{"formula": "Zr₅Te₄", "sg": "I4/m, No. 87", "case": "dilute Cu impurity", "xc": "r2SCAN", "remark": "it replaces Zr; with a chemical potential of -0.33 eV for the replaced atom", "heat of solution from its element [eV]": 0.98}
{"formula": "ScGe2", "sg": "Cmcm", "case": "dilute Zn solute", "xc": "r2SCAN", "remark": "it replaces Ge; with a chemical potential of 0.0 eV for the replaced atom", "heat of solution from its element [eV]": 0.28}
{"formula": "Y₃Pd₂Si₃", "sg": "Cmcm, No. 63", "case": "dilute In impurity", "xc": "r2SCAN", "remark": "it replaces Si; with a chemical potential of -1.31 eV for the replaced atom", "heat of solution from its element [eV]": -0.39}
{"formula": "γ-TiAl", "sg": "P4/mmm", "case": "dilute Bi solute", "xc": "r2SCAN", "remark": "it replaces Al; with a chemical potential of -0.74 eV for the replaced atom", "heat of solution from its element [eV]": 0.49}
{"formula": "MnP-type PtSi", "case": "dilute Fe impurity", "xc": "r2SCAN", "remark": "it replaces Pt; with a chemical potential of -1.38 eV for the replaced atom", "heat of solution from its element [eV]": -0.71}
{"formula": "ω-WB₂", "case": "dilute Al impurity", "xc": "r2SCAN", "remark": "it replaces W; with a chemical potential of -0.51 eV for the replaced atom", "heat of solution from its element [eV]": 0.77}
{"formula": "ZrIn₃", "sg": "I4/mmm, No. 139", "case": "dilute Si impurity", "xc": "r2SCAN", "remark": "it replaces In; with a chemical potential of -0.13 eV for the replaced atom", "heat of solution from its element [eV]": -0.12}
{"formula": "Zr3Se", "sg": "Pnma", "case": "dilute Bi solute", "xc": "r2SCAN", "remark": "it replaces Se; with a chemical potential of -3.17 eV for the replaced atom", "heat of solution from its element [eV]": -0.75}
{"formula": "B2 PdIn", "case": "dilute Pt impurity", "xc": "r2SCAN", "remark": "it replaces Pd; with a chemical potential of -0.66 eV for the replaced atom", "heat of solution from its element [eV]": -0.54}
{"formula": "Zr3AlN", "sg": "Cmcm", "case": "dilute Si solute", "xc": "r2SCAN", "remark": "it replaces Al; with a chemical potential of -1.34 eV for the replaced atom", "heat of solution from its element [eV]": -2.22}
{"formula": "Ti₃TaN₄", "sg": "Pm3̄m, No. 221", "case": "dilute Sb impurity", "xc": "r2SCAN", "remark": "it replaces Ta; with a chemical potential of -1.56 eV for the replaced atom", "heat of solution from its element [eV]": 5.28}
{"formula": "V₂AlC MAX phase", "case": "dilute Co impurity", "xc": "r2SCAN", "remark": "it replaces Al; with a chemical potential of -0.67 eV for the replaced atom", "heat of solution from its element [eV]": 0.50}